rock-salt SnTe in Fm-3m, (001) surface, 12.8 Å film
functional: PBE
average distance from each atom to its closest neighbor: 2.986 angstrom
slab thickness between the outermost nuclei: 9.714 angstrom
minimum atomic pair distance r_min: 2.972 angstrom